With r²SCAN+rVV10, we obtain for the ligand transfer F* + In(CH3)3 → CH3* + InF(CH3)2, which hands CH3 to a top In atom (originally bonded to 3 O and 3 F) on fluorinated (111)-oriented slab of bixbyite In₂O₃ with 3.4 × 10¹⁴ fluorine atoms per cm² (surface area of 1.78 nm² per cell) a C-In separation at the saddle point (bond formed in the reaction) of 2.88 Å, an In-F separation at the saddle point (bond formed in the reaction) of 2.43 Å, an In-C separation at the saddle point (bond broken in the reaction) of 2.22 Å, a length of the shortest of 3 scissile F-In bonds in the transition-state geometry of 2.21 Å, a F–In separation at the saddle point (longest of 3 bonds broken in the reaction) of 2.73 Å and a minimum possible magnitude of the TS imaginary frequency of 92 cm^-1.